Computed values

amorphous form of InGaZnO4, Zn atom (bonded to 4 O; 2.98 Å from the defect) at an O vacancy (charge 0; the missing O was bonded to 1 In, 1 Ga and 1 Zn; nearest metals In at 1.6 Å, Ga at 1.7 Å, Zn at 2.2 Å, Zn at 3.0 Å and Ga at 3.6 Å); r²SCAN (remark: not checked against measurements; a learned potential made the glass; with the core hole its sign may differ); Zn 1s BE shift (initial state only) vs. mean Zn BE of the defect-free film: 0.50 eV; change in the atom's initial-state Zn 1s binding energy on introducing the defect: 0.05 eV